rev-vdW-DF2 gives the reaction Mo(PhMe)2(g) + 28 N2O(g) → Mo(s) + 14 CO2(g) + 8 H2(g) + 28 N2(g) (remark: this method missed its lab check, putting depositions too far uphill) an electronic reaction energy of -63.01 eV, a reaction free energy with each gas at 1 bar (200 °C) of -79.80 eV, a reaction free energy with each gas at 1 bar (300 °C) of -82.76 eV and a reaction free energy with each gas at 1 bar (400 °C) of -85.78 eV. r²SCAN+rVV10//rev-vdW-DF2 gives the reaction Ru(Me-amd)2(CO)2(g) + 2/5 (CH3)3CNH2(g) → Ru(s) + 16/5 CH3NHCHCH2(g) + 2 CO(g) + 3/5 N2(g) (Me-amd: N,N'-dimethylacetamidinate) (remark: this method missed its lab check, putting depositions too far uphill) an electronic reaction energy of 4.21 eV, a reaction free energy with each gas at 1 bar (200 °C) of 0.81 eV, a reaction free energy with each gas at 1 bar (300 °C) of 0.16 eV and a reaction free energy with each gas at 1 bar (400 °C) of -0.49 eV. r²SCAN+rVV10//rev-vdW-DF2 gives the reaction 1/2 [RhCl(PF3)2]2(g) + 1/3 AlH3(N(CH3)3)(g) → Rh(s) + 1/3 AlCl3(g) + 1/3 N(CH3)3(g) + 2 PF3(g) + 1/2 H2(g) (remark: this method missed its lab check, putting depositions too far uphill) an electronic reaction energy of 0.59 eV, a reaction free energy with each gas at 1 bar (200 °C) of -1.28 eV, a reaction free energy with each gas at 1 bar (300 °C) of -1.63 eV and a reaction free energy with each gas at 1 bar (400 °C) of -1.98 eV. optB88-vdW//rev-vdW-DF2 gives the reaction AlH3(N(CH3)3)(g) + IrF6(g) → Ir(s) + AlF3(g) + N(CH3)3(g) + 3 HF(g) (remark: this method missed its lab check, putting depositions too far uphill) an electronic reaction energy of -9.43 eV, a reaction free energy with each gas at 1 bar (200 °C) of -11.38 eV, a reaction free energy with each gas at 1 bar (300 °C) of -11.81 eV and a reaction free energy with each gas at 1 bar (400 °C) of -12.23 eV.